lanthanum palladium oxide La$_{4}$PdO$_{7}$ (C2/m, no. 12), uniaxially strained by -4.5% along [100]; DFT-PBEsol; calculated energy band gap 0.28 eV
dialuminium titanium pentaoxide (Pnnm, no. 58); DFT-HSE06; calculated energy band gap 5.55 eV
intermetallic HfZn (P4/nmm, no. 129); DFT-r2SCAN; calculated energy band gap 0.00 eV
LaIrNbO6 (P-31c); DFT-r2SCAN; calculated energy band gap 0.00 eV
Pd4In3 (R-3), +2.25% uniaxial strain along [1-100]; DFT-HSE06; calculated energy band gap 0.00 eV
NbMn2Fe (P4/mmm), on the lattice of NbRu2Fe; WC; calculated energy band gap 0.00 eV
ZnGa$_{2}$SiO$_{6}$ (P$\bar{6}$m2, no. 187); rev-vdW-DF2; calculated energy band gap 0.00 eV
tantalum cobalt boride Ta$_{2}$CoB$_{2}$ (Immm, no. 71), with the lattice vectors of Mo$_{2}$CoB$_{2}$; DFT-PBEsol; calculated energy band gap 0.00 eV
HfSn2NbS8 (C2/m); DFT-PBEsol; calculated energy band gap 0.00 eV
ZrSPo (Pnma, no. 62), uniaxially strained by +3% along [100]; HSE06+D3(BJ); calculated energy band gap 0.00 eV
C$_{8}$H$_{6}$BrN$_{3}$O$_{2}$ (P$\bar{1}$, no. 2); HSE06+D3(BJ); calculated energy band gap 3.83 eV
C$_{12}$H$_{4}$I$_{4}$O$_{2}$S$_{4}$ (P$\bar{1}$, no. 2), +1% (100) biaxial strain, out-of-plane dimension fixed; rev-vdW-DF2; calculated energy band gap 0.00 eV